With PET-OMAD-S (machine-learned potential), we obtain for HfZr2Si3N8 in P1 a mean atomic volume of 11.6 Å^3/atom.
Calculations on the (11-20) surface of SiC in P3m1 (t_film = 9.3 Å) with PET-MAD-S 1.6 (machine-learned potential) yield an E_surf of 2.88 J m-2. Measurements on SiC (hexagonal, P63mc) find a mean surface energy of 3 J/m².
Calculations on AgCu4Al5 in Cm with SevenNet-0 (machine-learned potential) yield a mean atomic volume of 14.8 Å^3/atom.
With DFT-PBEsol, we obtain for the (100) surface of Ag2NiSn in P4/nmm (8.4 Å film) an E_surf of 1.07 J m-2.